Si<sub>5</sub>Ge<sub>3</sub> (#215) was studied in M06-SX (remark: doubtful: it includes the strain energy of another functional's geometry), where its alloy formation energy referenced to the Fd-3m phases of germanium and silicon equals 1.838 meV/atom.